DFT results

formula	symmetry	case	functional	remark	directionally averaged hole effective mass (harmonic mean) [m_e]
SnSi7C8	Cm	-	GFN1-xTB (tight binding)	-	1.154
Hf3Si3N8	Pm	-	DFT-PBE	doubtful	1.541
TiZrSn2O6	Pmm2, No. 25	-3% uniaxial strain along [010]	DFT (r2SCAN)	doubtful	0.487
ordered Sn0.5Si0.5O2	Cc, No. 9	-1.5% uniaxial strain along [100], other dimensions held	DFT-PBE	doubtful	5.491